DFT results

TaNbS₂F₄ [P4/mmm, No. 123] by DFT (LDA) → N(E) within ~0.4 eV of EF 0.447 states/eV per atom
In6AlPAs6 [P1] by DFT (r2SCAN) → theoretical largest energy gap near the Fermi level 0.460 eV, theoretical highest occupied to lowest unoccupied eigenvalue gap 0.460 eV
Fe₃Co₂NiSn₆ [Cmmm, No. 65] by DFT (LDA) (remark: doubtful: it includes the strain energy of another functional's geometry) → heat of formation -0.13 eV/atom
Ga₂AlB₂N₅ [Imm2, No. 44], C-on-N substitution (next to 2 B), 1 in 25 by DFT (r2SCAN) → theoretical largest energy gap near the Fermi level 2.148 eV, theoretical highest occupied to lowest unoccupied eigenvalue gap 1.026 eV
Pb₃C₂Ge [P3m1, No. 156], B-on-C substitution (site 2 of 2), 25% B by DFT (r2SCAN) → unit-cell edge length a 3.945 Å, lattice parameter c 10.21 Å, average bond length at the dopant site (4 nearest neighbors) 2.360 Å, ΔV_atom/V_atom 0.256 %
Ni3Te2 [P21/m], (010) surface, 5.7 Å film by DFT (LDA) → N(E) within ~0.2 eV of EF 0.967 states/eV per atom
rocksalt CdO, (110) face, 6.7 Å film by DFT-PBEsol → specific surface energy 1.32 J m-2; vs observed: CdO (Fm-3m): mean surface energy = 0.5 J/m² (rough surface enthalpy from heat of dissolution of powder, heat of solution calorimetry)
GeSiO₄ [P2₁, No. 4], (100) face, 13.2 Å film by optB86b-vdW → CBM depth below vacuum 6.01 eV
CdScInSe4 [P222] by DFT (LDA) → K0 38 GPa
Al₂B₄PN₅ [C222, No. 21] by RPBE (remark: doubtful) → CBM effective mass 0.40 m_e
Si₂CGe [P3m1, No. 156], neutral antisite C on the Si sublattice (next to 4 Ge), 32-atom cell, from the pure elements by DFT (r2SCAN) (remark: doubtful: it includes the strain energy of another functional's geometry) → defect formation enthalpy ΔHf 0.61 eV
CrPS₄ [C2/m, No. 12] by rev-vdW-DF2 → net magnetization 0.50 Bohr magnetons per atom
MnP-type PdSi, (010) face, 5.2 Å film by DFT-PBE → N(E) within ~0.2 eV of EF 0.393 states/eV per atom
VPtSi [F-43m, No. 216], (110) face, 8.1 Å film by DFT (LDA) → N(E) within ~0.2 eV of EF 0.946 states/eV per atom, near-EF spin polarization 20.75 %, largest local spin magnetic moment μ_spin 1.640 Bohr magnetons
rock-salt AlAs [Fm-3m] by GFN1-xTB (tight binding) → polycrystalline shear modulus in the Voigt-Reuss-Hill approximation 32.44 GPa, polycrystalline Young's modulus (Hill) 87.06 GPa, C11 200.4 GPa, C12 37.43 GPa, C44 15.53 GPa; vs observed: AlAs (F-43m): shear modulus = 44 GPa, Young's modulus = 116 GPa
MgCdZn2S4 [P3m1] by DFT (r2SCAN) → unit-cell edge length a 3.936 Å, lattice parameter c 12.96 Å
Bi₂Sb₂STeSe₄ [Pm, No. 6] by PET-OMat-S+D3(BJ) (machine-learned potential) → V/N 27.9 Å3/atom
Ga5N2P2As [R3m], neutral P vacancy (site 2 of 2), 40-atom cell by DFT (LDA) → N(E) within ~0.4 eV of EF 0.127 states/eV per atom
Mg₅Zn [P2/m, No. 10], Li-on-Zn substitution, 1 in 4 by WC → N(E) within ~0.4 eV of EF 0.360 states/eV per atom
LaPd2Ge2 [I4/mmm], (100) surface, 4.3 Å film by DFT (r2SCAN) (remark: doubtful: it includes the strain energy of another functional's geometry) → specific surface energy 1.22 J m-2
perovskite KTaO₃, N-on-O substitution, 8.33% N by DFT (r2SCAN) → unit-cell edge length a 4.006 Å, average bond length at the dopant site (2 nearest neighbors) 2.031 Å, ΔV_atom/V_atom 1.201 %
SnSb₂Te₄, nanosheet by TPSS → ionization potential (IP) 4.95 eV
Sc₂InN₃ [Immm, No. 71], (001) face, 19.4 Å film by DFT (LDA) → theoretical direct gap Eg,dir 0.490 eV
Al4Se3S [P3m1], Cd substituting for Al (site 4 of 4), 1 in 16 by PBE+D3(BJ) (remark: doubtful: the moment doesn't fit the electron count, so bands are partly filled on this k-mesh) → net μ_spin per cell 0.556 Bohr magnetons, largest local spin magnetic moment μ_spin 0.027 Bohr magnetons